Computed values

| Compound | System | Theory | Remark | Average length of the bonds undergoing the stretching vibration [Å] |
|---|---|---|---|---|
| otherwise hydrogen-saturated 2×1 silicon (001) surface | band of the symmetric Ge-H stretch of GeH3 bonded to Si (2 modes per cell) at the reacting site after the step Ge2H6(g) → GeH3* + GeH3* (at the two atoms of one dimer (bare Si and bare Si)), 2.4 nm² surface cell | DFT (PBEsol) | the product may have lower forms | 1.537 |
| α-quartz SiO2(0001) with 9.7 F per nm² | band of the Si-F stretch of F bonded to Si (the higher in wavenumber of 2 such; one mode per cell), 1.4 nm² surface cell | DFT (PBEsol) | - | 1.574 |